{"compound": "N-decorated O vacancy near the interface of amorphous Al2O3 on amorphous InGaZnO4", "system": "z = 6.4 Å into amorphous InGaZnO4, with z = 0 at interface 1", "method": "HSE06", "remark": "one site in one model; the glass itself may hold the carrier; includes a wider rearrangement of the stack; this method missed its lab check", "thermodynamic transition level ε(+3/+2) relative to the valence band maximum of amorphous InGaZnO4 [eV]": 2.05, "thermodynamic transition level ε(+2/-1) relative to the valence band maximum of amorphous InGaZnO4 [eV]": 2.35}
{"compound": "an O vacancy with added 2 H near the interface of amorphous SiO2 on amorphous InGaZnO4", "system": "0.7 Å into the amorphous InGaZnO4 from interface 2", "method": "HISS", "remark": "one site in one model; the passivant doesn't stay bonded at the defect; includes a wider rearrangement of the stack; an unsure charge correction; its depth differs with its charge; the same calculation in HSE06 missed its lab check", "thermodynamic transition level ε(+4/+2) relative to the valence band maximum of amorphous InGaZnO4 [eV]": 3.32}